{"compound": "Ra6S5", "space_group": "C2/m", "method": "r2SCAN+rVV10", "mean Bader atomic volume of radium [Å³]": 36.6, "mean Bader atomic volume of sulfur [Å³]": 39.2}